First-principles data

GaPV2 in P63/mmc was studied in DFT (PBE), where its E_f equals -0.4 eV atom⁻¹.
Within r2SCAN meta-GGA, CNZr2 in P4/nmm (remark: doubtful: it includes the strain energy of another functional's geometry) is found to have an E_f of -1.6 eV atom⁻¹.
ordered FeTe0.5Se0.5S in Pm (1 + 1 superlattice) was studied in DFT (PBE) (remark: doubtful: it includes the strain energy of another functional's geometry), where its E_f equals -0.3 eV atom⁻¹.
Within DFT (PBEsol), CuAu-I-type GaAs0.5Sb0.5 (remark: doubtful: it includes the strain energy of another functional's geometry) is found to have an E_f of -0.2 eV atom⁻¹.
Within r²SCAN+D3(BJ), CPbSiSn in Pm (4 + 4 superlattice) (remark: doubtful: it includes the strain energy of another functional's geometry) is found to have an E_f of 0.9 eV atom⁻¹.
Within DFT (PBEsol), AgF8RbY2 in P21/m (2 + 2 superlattice) is found to have an E_f of -3.4 eV atom⁻¹.
Within DFT (PBE), ZrSnSe2S2 in Cmmm (1 + 1 superlattice) (remark: doubtful: it includes the strain energy of another functional's geometry) is found to have an E_f of -0.7 eV atom⁻¹.
Within PET-OMat-S (machine-learned potential), a sheet of TiSSe (remark: doubtful: it includes the strain energy of another functional's geometry) is found to have an E_f of -1.2 eV atom⁻¹.